With GGA-PBEsol, we obtain for Mg2SO in Cmmm (+5.4% shear strain between [010] and [100]) a static permittivity of 7.0.
Calculations on MoCuAl in P4/nmm with MACE-MPA-0 (machine-learned potential) yield a lowest optical phonon at the zone centre (negative if imaginary) of 99.96 cm⁻¹.
Calculations on ordered Hg₀.₅Zn₀.₅S in I4̄2d (pressure: 4.5 GPa) with Stillinger-Weber (force field) yield a lowest optical phonon at the zone centre (negative if imaginary) of 83.82 cm⁻¹.
With rVV10, we obtain for Al₂PbBr₆ in R3 an energy of formation of -1.20 eV/atom.
With PET-OMAD-S (machine-learned potential), we obtain for YSc2Ga2N5 in R-3m a lowest optical phonon at the zone centre (negative if imaginary) of 71.94 cm⁻¹, a mean lattice thermal conductivity at 300 K of 5.728 W/(m K), a lattice thermal conductivity across the c axis at 300 K of 6.480 W/(m K), a lattice thermal conductivity along the c axis at 300 K of 4.223 W/(m K) and a mean lattice thermal conductivity at 300 K with a single isotope of each element of 5.747 W/(m K).
With HISS, we obtain for Zr₃S₄Se₂ in P3m1 a calculated band gap of 1.63 eV.
Calculations on Ca₄PTe₂Cl in I4/mmm with GGA-PBEsol yield a volume of 28.4 Å³/atom.
With r²SCAN, we obtain for CsLi2ScBr6 in R-3 a lowest optical phonon at the zone centre (negative if imaginary) of 32.62 cm⁻¹, a mean electronic relative permittivity of 2.794, a long-wavelength refractive index (mean over directions) of 1.672 and a birefringence (extraordinary less ordinary index) of -0.120.